DFT results

Within r²SCAN, HfTa₂Ru₃ (Cmmm, no. 65) is found to have a sizes of spin moments (with spin-orbit coupling, Ru) of 0.31 μB and a net spin moment (with spin-orbit coupling) of 0.85 μB per formula unit.
Within r²SCAN+rVV10, NH₄C₂HO₄ (P2₁/c, no. 14) is found to have a nearest neighbours (H–N) of 1.02 Å, a nearest neighbours (H–O) of 1.03 Å and a nearest neighbours (C–O) of 1.22 Å.
Within r²SCAN, Sc₂Mo₂C₃ (C2/m, no. 12) is found to have a nearest neighbours (Mo–C) of 2.02 Å and a nearest neighbours (Sc–C) of 2.22 Å.
Within r²SCAN+U, Sr₃Mn₂ScO₉ (P3̄m1, no. 164) is found to have a magnetisation of 0.46 T and a spin polarisation at Fermi level of -100 %.
Ag₂Hf(PO₄)₂ (P3̄, no. 147) was studied in r²SCAN shifted to the HSE06 gap, where its onset of direct absorption at 1 per μm equals 5.21 eV, its theoretical onset above band gap equals 0.47 eV, its onset of direct absorption at 10 per μm equals 6.37 eV, its direct absorption at 589 nm equals 0.00 per μm and its efficiency of an ideal solar cell 0.5 μm thick by direct absorption equals 0.0 %.
Within r²SCAN, CoPt₂ (I4/mmm, no. 139) is found to have an electrons per atom (filled shells, Co 3d) of 7.6, a band centre from the Fermi level (filled shells, Co 3d) of -2.89 eV, an electrons per atom (filled shells, Pt 5d) of 9.0 and a band centre from the Fermi level (filled shells, Pt 5d) of -3.51 eV.
Ni5IrSe12 (C2/m) was studied in r²SCAN+rVV10, where its energy of formation equals -0.34 eV per atom.
Within r²SCAN+rVV10, NaSnSb (P6₃mc, no. 186) is found to have a plasma frequency of 0.32 eV, a rms Fermi velocity of 2.47 ×10⁵ m/s, a lowest plasma frequency of 0.27 eV, a highest plasma frequency of 0.39 eV and a resistivity times mean free path along best axis of 928 ×10⁻¹⁶ Ω m².